Simulation summary

SiH2Cl2_ad on the NiSi(111) facet terminated by both Ni and Si and already bearing PF3 at a surface density of 2.6 nm⁻², 1.16 nm² cell by rev-vdW-DF2 => longest intra-adsorbate Cl-Si bond length 2.06 Å, longest intra-adsorbate Si-H bond length 1.49 Å